Simulation summary

| Compound | Space group | Case | Method | Lowest zone-centre optic mode frequency (negative when imaginary) [cm-1] |
|---|---|---|---|---|
| AgY₂NaSe₄ | P2/m | -3% uniaxial strain parallel to [010] | r2SCAN | 18.16 |